Computed values

Crystal & System & Theory & Remark & Equilibrium trap charge state with E_F at E_v of a-InGaZnO₄ [e] & Stable charge q with the Fermi energy at the amorphous InGaZnO₄ conduction-band edge [e] \\
\hline
V_O–N complex near the a-SiO₂/a-InGaZnO₄ interface & 6.3 Å into the amorphous InGaZnO4 from interface 2 & DFT-HSE06 & one site in one model; shallow levels aren't counted; includes a wider rearrangement of the stack; a more oxidized form may be more stable; its depth differs with its charge & 5 & -1 \\